Simulation summary

parallel bilayer of H-WTe2 on HfS2 with its upper layer shifted 1/6 of the cell's long diagonal from AbC CaC stacking, sites lettered from the bottom, anions in capitals, strained to a common lattice, AbC AbA is at 1/3 by r2SCAN+rVV10 (remark: not checked against measurements; rough, as the gap is nearly or fully closed) => energy relative to AbC AbA stacking 46.01 meV per unit cell, vertical distance between the nearest atomic planes of adjacent layers 3.628 Å, electrostatic potential difference (vacuum above minus vacuum below) 290.2 mV